We ran r2SCAN on MgS [P6$_3$mc] and found that its ΔH$_f$ is -1.65 eV per atom. In experiments on MgS (Fm-3m), the formation enthalpy is -346 kJ/mol (298.15 K).

When Mn$_3$O$_4$(OH)$_4$ [P1] is calculated with r²SCAN+rVV10, the ΔH$_f$ is -1.61 eV per atom.